Computed values

According to GGA-PBE, a neutral H interstitial defect (H_i) in HfSnSi2O8 [I-4m2] (periodic cell with 36 atoms) has a largest atomic shift in the host crystal of 0.442 Å.
At the optB88-vdW level, YSc6N7 [R-3m] shows a density of states N(E) averaged over approximately E_F ± 0.4 eV of 0.036 states/eV per atom.
According to r²SCAN, the (11-20) surface of Mg2Hg2S3Se [R3m] (4.2 Å film) has a conduction band minimum below the vacuum level of 3.4 eV.
According to GGA-PBEsol, Ni3Al4 (001) [C2/m] (9.1 Å thin film) has a work function Φ of 4.5 eV.
According to SevenNet-0 (machine-learned potential), CdHgZn3S5 [R3m] has a bulk modulus of 61 GPa.
According to PBE+D3(BJ), a free-standing 2D crystal of TaWMoS6 [Cm] (layer count 1) has a work function Φ of 5.7 eV.
At the GGA-PBE level, Al4P3As (11-20) [R3m] (5.9 Å thin film) shows a mean nearest-neighbour distance of 2.367 Å, a vertical distance between the film's topmost and bottommost nuclei of 4.551 Å and a shortest interatomic distance d_min of 2.332 Å.
At the r2SCAN+SOC level, AuCuSb (010) [Pmm2] (10.5 Å thin film) (remark: doubtful: it includes the strain energy of another functional's geometry) shows a surface formation energy of 0.6 J m⁻².
According to HSE06@PBE, a (001)-oriented film of SiO2 (silicon dioxide) (around 9 angstroms thick, outermost oxygen swapped out for sulfur) has a theoretical minimum direct energy gap of 4.260 eV.
At the PBE+D3(BJ) level, a sheet of PbSn3O4 [Pmm2] (1 layer) shows a theoretical minimum direct energy gap of 2.767 eV.
At the MACE-MPA-0 (machine-learned potential) level, Ti substituting for Ga in LiGaTe2 [R3m] (1 in 7) shows a ΔE_sub of -0.3 eV.
According to r2SCAN+D3(BJ), SnPt2Se6 [P-3m1] has a cell parameter a of 3.757 Å and a unit cell dimension c of 16.75 Å.
According to GGA-PBEsol, Ti3MoSi3Ge [Pmm2] (ε_biaxial = -2.4%, strain plane (001) in the ordered-cell basis) has a density of states N(E) averaged over approximately E_F ± 0.4 eV of 0.629 states/eV per atom.
At the GGA-PBEsol level, Li3AgPCl (11-20) [R3m] (14.2 Å thin film) shows a mean nearest-neighbour distance of 2.397 Å, a vertical distance between the film's topmost and bottommost nuclei of 12.70 Å and a shortest interatomic distance d_min of 2.355 Å.
According to MS2, AlBNP (11-20) [P3m1] (6.3 Å thin film) (remark: doubtful: it includes the strain energy of another functional's geometry) has a surface formation energy of 1.4 J m⁻².
At the HSE06 level, CdSnAsP [I212121] shows a theoretical band-gap energy of 0.6 eV.
At the GGA-PBE level, NaLiSe [F-43m] shows a mean electronic dielectric constant ε_∞ of 4.070, a long-wavelength index of refraction (isotropic average) of 2.017 and a linear birefringence (e-ray index minus o-ray index) of 0.000.
According to HSE06, a neutral vacancy on the Te sublattice (V_Te) (next to 1 Sb and 2 Sc) in a sheet of Bi2ScSbSe2Te4 (periodic cell with 20 atoms) has a theoretical largest E_g near the Fermi energy of 0.800 eV and a theoretical occupied-unoccupied gap of 0.800 eV.
According to LDA, a free-standing 2D crystal of W2SeTe3 [C2/m] (layer count 1) (remark: doubtful) has an ionization potential (IP) of 5.3 eV.
According to LDA, neutral antisite Y on the Ga sublattice (Y_Ga) (7-fold site) in LiYGa4 [P-6m2] (36-atom host supercell, chemical potentials taken from the elemental phases) (remark: doubtful: it includes the strain energy of another functional's geometry) has an energy of formation of 1.4 eV.
According to GGA-PBEsol, the (100) surface of HfSi4C5 [I-4] (10.6 Å film) has a surface formation energy of 3.7 J m⁻².
At the HSE06 level, Pd substituting for Ti in HfTiO4 [I-4m2] (1 in 5) shows a theoretical largest E_g near the Fermi energy of 3.020 eV and a theoretical occupied-unoccupied gap of 3.020 eV. Measurements on HfTiO4 (orthorhombic, Pbcn) find an optical gap of 3.42 eV (nanostructure, nanocrystalline sputtered film, allowed indirect transition, optical transmission).
According to optB86b-vdW, TaSnSe4 [P2/m] has a density of states N(E) averaged over approximately E_F ± 0.2 eV of 0.426 states/eV per atom.
At the GFN1-xTB (tight binding) level, Ti3SnS8 [P-3m1] (remark: doubtful: it relaxed to a cell whose proportions differ from the given one's by over 8%) shows a density of states N(E) averaged over approximately E_F ± 0.4 eV of 0.503 states/eV per atom.